First-principles data

Compound  System  Theory  Remark  ΔΔE_ads vs. clean surface (positive = weaker binding) [eV]
Mo((CH3)3CN)2(N(CH3)2)2 adsorbed on Mo(110) precovered with 3.4 N(CH3)2 per nm²  1.75 nm² cell  RPBE//rev-vdW-DF2  the same calculation in rev-vdW-DF2 missed its lab check on clean surfaces; it binds differently on the clean surface  1.73
chd adsorbed on Ru(0001) precovered with 1.9 (EtCp) per nm²  1.59 nm² cell, chd: 1,3-cyclohexadiene  RPBE//rev-vdW-DF2  the same calculation in rev-vdW-DF2 missed its lab check on clean surfaces; the clean surface's cell may differ in width  0.58